crystal & case & theory & remark & energy change on moving the solute from its most stable bulk Ru site to the most stable segregation site (negative if bound) [eV] \\
\hline
W at the symmetric (10-12)[1-210] tilt GB in Ru (hcp) & areal solute density 1.46 atoms/nm² & DFT (r2SCAN) & this method missed its lab check & -0.20 \\